formula & symmetry & system & method & remark & result \\
\hline
ordered Ge$_{0.5}$Si$_{0.5}$O$_{2}$ & Pmn2$_{1}$, no. 31 & (100) face, 8.4-Å-thick slab & DFT (PBE) & doubtful: it includes the strain energy of another functional's geometry & surface energy 2.0 J/m² \\
FeNiB$_{2}$ & Pmc2$_{1}$, no. 26 & - & DFT-LDA & doubtful & density of states within about 0.2 eV of the Fermi level 0.243 states/eV per atom \\
GeSc$_{2}$SeTe$_{3}$ & - & neutral Vac$_{\mathrm{Te}}$ center (site 2 of 3) in a sheet, 28-atom supercell & DFT (PBEsol) & doubtful & net spin moment of the cell 0.414 μB; largest spin moment on one atom 0.039 μB \\
CdHgZn2S4 & Cm & (010) surface, 7.9 Å film & DFT (PBE) & - & calculated band gap 2.1 eV \\